DFT results

* O₆SrTi₂Zn (space group C2/c, #15), (110) surface, O termination above Sr, from the bulk band edges: r²SCAN EA 2.46 eV
* Ba₂O₂SeTeZn₂ (space group P3m1, #156), (112̄0) surface, Ba2O2SeTeZn2 termination above Ba2O2SeTeZn2, from the bulk band edges: HSE06 EA 2.18 eV